Q: What does MS2 give for AgCdAlTe3 (space group Cm) (+0.8% biaxial strain in the (001) plane)?
A: The theoretical band gap is 0.76 eV.

Task: estimate the SOGGA11 result for NbTi<sub>2</sub>Si<sub>2</sub>C<sub>5</sub> (space group P3m1).
Answer: theoretical band gap 0.00 eV